First-principles data

With r2SCAN, we obtain for trigonal Al$_3$Ga$_2$InAs$_6$ (P3m1) (same cell size and shape as InGa$_2$Al$_3$P$_6$) a mean nearest-neighbor separation of 2.385 Å and an average As-site bond length (4 nearest neighbors) of 2.401 Å.
With r2SCAN, we obtain for hexagonal Pd$_3$Mo (P6$_3$/mmc) a mean nearest-neighbor separation of 2.696 Å, a lattice parameter along the a axis of 5.476 Å, a lattice parameter c of 4.580 Å and an average Pd-site bond length (12 nearest neighbors) of 2.764 Å.
Calculations on tetragonal Al$_2$AuNb (P4/mmm) (under biaxial strain of +2% in the (100) plane, other dimensions fixed) with r2SCAN yield a mean nearest-neighbor separation of 2.821 Å, a minimum first-shell coordination distance d$_{min}$ of Al of 2.821 Å and a maximum first-shell bond length around aluminum of 2.956 Å.
Calculations on tetragonal AlZnPdRh (P4mm) (uniaxial strain ∥ [110]: +3%, transverse dimensions constant) with r2SCAN yield a mean nearest-neighbor separation of 2.581 Å, a minimum first-shell coordination distance d$_{min}$ of Pd of 2.629 Å and a maximum first-shell bond length around palladium of 3.067 Å.
Calculations on tetragonal AlIn$_2$P$_2$As (I-4m2) (under biaxial strain of +1.6% in the (001) plane, other dimensions fixed) with r2SCAN yield a mean nearest-neighbor separation of 2.518 Å, a minimum first-shell coordination distance d$_{min}$ of In of 2.582 Å and a maximum first-shell bond length around indium of 2.630 Å.
Calculations on hexagonal SnCuLa$_3$Se$_7$ (P6$_3$) (under biaxial strain of +2.4% in the (0001) plane, other dimensions fixed) with r2SCAN yield a mean nearest-neighbor separation of 2.606 Å, a minimum first-shell coordination distance d$_{min}$ of Sn of 2.499 Å and a maximum first-shell bond length around tin of 2.553 Å.
Calculations on cubic RuTiTe (F-43m) (same cell size and shape as TiFeTe) with r2SCAN yield a mean nearest-neighbor separation of 2.530 Å and an average Ru-site bond length (8 nearest neighbors) of 2.530 Å.
With r2SCAN, we obtain for rhombohedral GeC (R-3m) (under biaxial strain of -1.5% in the (0001) plane, other dimensions fixed) a mean nearest-neighbor separation of 1.772 Å, a minimum first-shell coordination distance d$_{min}$ of Ge of 1.974 Å and a maximum first-shell bond length around germanium of 1.974 Å.
With HSE06, we obtain for trigonal ordered In$_{0.5}$Ga$_{0.5}$P$_{0.5}$Sb$_{0.5}$ (P3m1) ([0001]–[1-100] shear strain: +4.5%) a mean nearest-neighbor separation of 2.489 Å, a minimum first-shell coordination distance d$_{min}$ of In of 2.580 Å and a maximum first-shell bond length around indium of 2.833 Å.
Calculations on Rb2BiIO6 (Fm-3m) (on the lattice of K2BiIO6) with HSE06 yield a mean nearest-neighbor separation of 2.134 Å and an average Rb-site bond length (12 nearest neighbors) of 2.964 Å.
Calculations on Ti4C2SbTe (P-6m2) (on the lattice of Hf4C2SbTe) with r2SCAN yield a mean nearest-neighbor separation of 2.458 Å and an average Ti-site bond length (3 nearest neighbors) of 2.263 Å.
With HSE06, we obtain for orthorhombic SnMn$_2$S$_4$ (Cmmm) ([010]–[100] shear strain: +2.25%) a mean nearest-neighbor separation of 2.564 Å, a minimum first-shell coordination distance d$_{min}$ of Sn of 2.537 Å and a maximum first-shell bond length around tin of 2.556 Å.
Calculations on Sc2CdO4 (R3m) (on the lattice of Sc2ZnO4) with HSE06 yield a mean nearest-neighbor separation of 2.028 Å and an average Cd-site bond length (4 nearest neighbors) of 2.118 Å.
Calculations on GaAl5P5Sb (P3m1) (on the lattice of GaAl5As5Sb) with r2SCAN yield a mean nearest-neighbor separation of 2.454 Å and an average P-site bond length (4 nearest neighbors) of 2.468 Å.
With r2SCAN, we obtain for orthorhombic Mg$_2$SO (Cmmm) ([010]–[100] shear strain: +3.6%) a mean nearest-neighbor separation of 2.094 Å, a minimum first-shell coordination distance d$_{min}$ of O of 1.988 Å and a maximum first-shell bond length around oxygen of 2.036 Å.
With r2SCAN, we obtain for SrLiO2 (P4/mmm) (on the lattice of SrAgO2) a mean nearest-neighbor separation of 2.247 Å and an average Li-site bond length (4 nearest neighbors) of 2.099 Å.